[PBEsol ΔSCF on r2SCAN+rVV10 geometries] bare TiN(100) surface, surface Ti atom (bonded to H and 5 N; level with the adsorbate-free surface's top heavy atom) beside reacted BuPO3H2 (split into C4H10O3P (on Ti) and H (on Ti)), areal coverage of 0.56 per square nanometer (remark: its lab check passed, but had no case like this; its calibration, in a metal, may not carry over; other products may be lower): binding energy of the Ti 2p3/2 photoemission line (zero at the Fermi level, calibrated using one measured line) = 454.87 eV
[PBEsol ΔSCF on r2SCAN+rVV10 geometries] bare rutile-phase TiO₂ (110) substrate, surface Ti atom (bonded to 5 O, and to N of the adsorbate; 1.2 Å below the adsorbate-free surface's top heavy atom; one of 2 alike) beside reacted Hf(NMe2)4 (split into C6H18HfN3 (on O and Ti) and C2H6N (on Ti)), areal coverage of 0.87 per square nanometer (remark: its lab check passed, but had no case like this; its calibration, in a metal, may not carry over; other products may be lower; less sure, as electrons probably drifted into a level that the hole pulls down; less sure for a transition metal in a compound): binding energy E_b of the titanium 2p3/2 level with respect to the vacuum level of the surface without adsorbates (calibrated to one measured line) = 463.36 eV